A Zn atom (bonded to 4 O; 3.83 Å from the defect) at interstitial H (charge +1; as a hydroxyl; nearest metals Zn at 2.5 Å, Ga at 2.5 Å, Zn at 2.5 Å, In at 2.7 Å and In at 2.7 Å) in amorphous InGaZnO_x (In/Ga/Zn molar ratio 2/1/2) was studied in LAK on r2SCAN geometries (remark: such values missed their lab check; a learned potential made the glass; includes a lasting rearrangement of the glass), where its electric quadrupole interaction constant C_Q(⁶⁷Zn) equals -20.4 MHz. An O atom (bonded to 2 In and 1 Ga; 3.21 Å from the defect) at interstitial H (charge -1; as a hydroxyl; nearest metals Ga at 2.3 Å, In at 2.4 Å, In at 2.5 Å, In at 2.7 Å and In at 2.8 Å) in amorphous indium gallium oxide with an atomic In:Ga ratio of 2:1 was studied in LAK on r2SCAN geometries (remark: such values missed their lab check; a learned potential made the glass; it may ionize in a larger cell; metals trap two of the electrons, and in HSE06 such forms are almost never as stable as charge +1), where its oxygen-17 quadrupolar coupling C_Q equals -3.36 MHz. A vacancy of Y next to interstitial H in cubic Y2O3 (space group Ia-3) (charge -1, spin 1/2, on the Y site with 6 O at a mean 2.28 Å, about C1 symmetry, nucleus: Y with 6 O at 2.19 to 2.31 Å, 2.29 Å from the atom with the most spin) was studied in PBEsol on HSE06 geometries (remark: this charge is never the stable one; the isotropic part lacks core polarization), where its isotropic HFCC of ⁸⁹Y equals 6.32 MHz and its ⁸⁹Y uniaxial hyperfine constant (A∥ − a$_{iso}$)/2 equals 0.07 MHz. The Ca$_{\mathrm{Hf}}$–Va$_{\mathrm{O}}$ complex in monoclinic HfO$_2$ (charge -1, spin 1/2, on the O site with 3 Hf at a mean 2.08 Å, about C1 symmetry, nucleus: O with 3 Hf at 2.04 to 2.18 Å, 3.73 Å from the atom with the most spin) was studied in DFT-HSE06, where its principal component of A(¹⁷O) with the smallest absolute value equals -6.10 MHz, its ¹⁷O A-tensor eigenvalue of intermediate magnitude equals -6.62 MHz, its ¹⁷O principal hyperfine coupling constant (largest in magnitude) equals -10.5 MHz and its core-polarisation term of the isotropic ¹⁷O HFCC equals 0.67 MHz.